ordered Hf0.5Zr0.5O2 [Pc], defect pair of a H interstitial defect and a substitutional Al impurity at the Hf site (H_{i}–Al_{Hf}), polar orthorhombic phase, Hf and Zr in alternate (001) planes, charge -2, atom: Zr with 1 H at 1.97 Å and 7 O at 2.04 to 2.39 Å, 2.0 Å from the defect by r2SCAN ΔSCF (remark: such values missed their lab check, which had only other elements) → Zr 3d binding energy shift with respect to the pristine bulk -0.61 eV, initial-state Zr 3d binding-energy shift with respect to the pristine crystal -0.43 eV, ΔEB(Zr 3d) due to final-state effects (vs. the pristine host) -0.18 eV
monoclinic ZrO2, substitutional Te impurity at the O site (Te_{O}), charge 0, on the O site with 3 Zr at 2.05 to 2.16 Å, atom: Zr with 6 O at 2.04 to 2.42 Å and 1 Te at 2.61 Å, 2.6 Å from the defect by HSE06 ΔSCF on r2SCAN geometries (remark: such values missed their lab check, which had only other elements) → Zr 3d binding energy shift with respect to the pristine bulk -0.73 eV
Hf0.5Zr0.5O2 on SiO2 (both amorphous), Zr atom (bonded to 6 O at 2.02 to 2.53 Å; 6.0 Å into the amorphous Hf0.5Zr0.5O2 from the interface) in a stack by HSE06 ΔSCF (remark: atoms' shifts narrowly missed their lab check; one small model of the interface) → zirconium 3d binding energy minus its average over the interior of the amorphous Hf0.5Zr0.5O2 layer 0.27 eV